Ca3YLu2Ni6 (Cmmm), on the lattice of Ca3YLu2Rh6
functional: BEEF-vdW
density of electronic states g(E) within roughly 0.4 eV on either side of the Fermi level: 0.602 states/eV per atom

HfNbTa$_2$Ge$_2$ (Cmcm, no. 63)
functional: BEEF-vdW
density of electronic states g(E) within roughly 0.4 eV on either side of the Fermi level: 0.485 states/eV per atom

Ni$_3$IrCo$_4$ (C222, no. 21)
functional: HISS
remark: doubtful: the cell isn't fully relaxed
density of electronic states g(E) within roughly 0.4 eV on either side of the Fermi level: 0.314 states/eV per atom
spin polarization near E$_F$: -37.52 %
largest local magnetic moment (spin contribution): 2.142 μ_B

VRh$_3$ (R$\bar{3}$m, no. 166)
functional: DFT-r2SCAN
density of electronic states g(E) within roughly 0.4 eV on either side of the Fermi level: 0.681 states/eV per atom
largest normal-mode wavenumber at the simulation cell's Brillouin-zone center: 277.2 cm-1

Mo2WB6 (R-3m)
functional: WC
density of electronic states g(E) within roughly 0.4 eV on either side of the Fermi level: 0.400 states/eV per atom

W$_3$VGeSi$_7$ (P4mm, no. 99)
functional: DFT-PBEsol
density of electronic states g(E) within roughly 0.4 eV on either side of the Fermi level: 0.233 states/eV per atom
isotropic shear modulus μ (Hill approximation): 179.3 GPa
E$_{VRH}$: 420.5 GPa
elastic tensor component C$_{11}$: 378.7 GPa
elastic tensor component C$_{12}$: 146.8 GPa
elastic tensor component C$_{13}$: 95.62 GPa

TaSi$_5$C$_6$ (P3m1, no. 156)
functional: MS-B86bl
density of electronic states g(E) within roughly 0.4 eV on either side of the Fermi level: 0.169 states/eV per atom

TiZn$_2$Si (C2/m, no. 12)
functional: BEEF-vdW
density of electronic states g(E) within roughly 0.4 eV on either side of the Fermi level: 0.380 states/eV per atom